When a cadmium silicon diphosphide(103) slab [I-42d] is calculated with DFT (r2SCAN), the surface energy is 0.94 J/m^2.

When the (011) surface of MnFe4Si3 [Amm2] is calculated with DFT (r2SCAN), the surface energy is 2.06 J/m^2.

When a (110)-oriented surface of Sc-Rh-Ga compound Sc2RhGa [P4/mmm] is calculated with DFT (r2SCAN), the surface energy is 1.42 J/m^2.

We ran DFT (r2SCAN) on a (001)-oriented surface of LiSrAs (lithium strontium arsenide) [Pnma] and found that its surface energy is 0.74 J/m^2.

When the (20-1) surface of Sc8OsPt2 [C2/m] is calculated with DFT (r2SCAN), the surface energy is 1.39 J/m^2.

When a (130)-oriented surface of Nb3As (niobium arsenide) [P4_2/n] is calculated with DFT (r2SCAN), the surface energy is 2.01 J/m^2.

When a (101)-oriented surface of Sr2CuCoN2 (strontium copper cobalt nitride) [P4_2/mnm] is calculated with DFT (r2SCAN), the surface energy is 1.09 J/m^2.

When a (30-34)-oriented surface of La-Mg-Bi compound La3MgBi5 [P6_3/mcm] is calculated with r2SCAN+rVV10, the surface energy is 0.75 J/m^2.

When a (10-14)-oriented surface of NaBiSe2 (sodium bismuth selenide) [R-3m] is calculated with r2SCAN+rVV10, the surface energy is 0.39 J/m^2.

We ran r2SCAN+rVV10 on the (111) surface of Cs2HgAsI6 [Fm-3m] and found that its surface energy is 0.15 J/m^2.

When a tetragonal Nb5Ge3(111) slab is calculated with DFT (r2SCAN), the surface energy is 2.10 J/m^2.

When a (211)-oriented surface of In8Se (indium selenide) [I4/mmm] is calculated with r2SCAN+rVV10, the surface energy is 0.37 J/m^2.

When a double perovskite Ca2AlNbO6(010) slab is calculated with DFT (r2SCAN), the surface energy is 1.42 J/m^2.

We ran DFT (r2SCAN) on the (20-1) surface of Li3Ni7P4 [C2/m] (no spin) and found that its surface energy is 1.23 J/m^2.

When a (102)-oriented surface of Ca-Hg compound Ca5Hg3 [I4/mcm] is calculated with DFT (r2SCAN), the surface energy is 0.59 J/m^2.

We ran r2SCAN+rVV10 on a (101)-oriented surface of Pd-Cd compound Pd5Cd3 [I4/mmm] and found that its surface energy is 1.73 J/m^2.

When the (211) surface of antifluorite K2O [Fm-3m] is calculated with DFT (r2SCAN), the surface energy is 0.41 J/m^2.

When a (110)-oriented surface of Ni-Cu compound Ni3Cu5 [Cmmm] is calculated with DFT (r2SCAN), the surface energy is 2.03 J/m^2.

We ran DFT (r2SCAN) on a (51-1)-oriented surface of Fe2Ni8Ge (iron nickel germanide) [C2/m] and found that its surface energy is 1.96 J/m^2.

When a (230)-oriented surface of Mg3CdSe4 (magnesium cadmium selenide) [Pmn2_1] is calculated with r2SCAN+rVV10, the surface energy is 0.56 J/m^2.

We ran r2SCAN+rVV10 on a (210)-oriented surface of TmPdP (thulium palladium phosphide) [Pnma] and found that its surface energy is 1.34 J/m^2.

When a Mg2AsN3(110) slab [Cmc2_1] is calculated with r2SCAN+rVV10, the surface energy is 1.86 J/m^2.

When a (110)-oriented surface of Zn2SnSe4 (zinc tin selenide) [I-42m] is calculated with DFT (r2SCAN), the surface energy is 0.48 J/m^2.

We ran DFT (r2SCAN) on a Cu5GeP(101) slab [P4/mmm] (remark: perhaps lowered by a distortion) and found that its surface energy is 0.92 J/m^2.